{"formula": "gas-phase reaction Nb(NtBu)H(NEt2)2 → Nb(NtBu)(NEt2) + HNEt2", "xc": "PBE0-D3(BJ)", "remark": "not checked against measurements; the saddle lies below the separated products; the products need a change of spin", "enthalpy of activation, ΔH‡, at T = 298 K for one step [kJ/mol]": 213.3, "one-step activation entropy at 298 K and 1 bar [J/(mol K)]": 3}
{"formula": "interstitial H near the interface of SiO2 on Si0.75Ge0.25(001) strained to Si", "case": "3.9 Å into the Si0.75Ge0.25 from interface 2, bonded to 2 Si at charge +1, bonded to 1 Si at charge -1, Fermi level at the VBM of Si0.75Ge0.25, against H2 molecules", "xc": "hybrid DFT (HSE06)", "remark": "one site in one model; not checked against measurements", "formation energy (q = +1) [eV]": 1.02, "formation energy (q = 0) [eV]": 1.61, "formation energy (q = -1) [eV]": 1.98}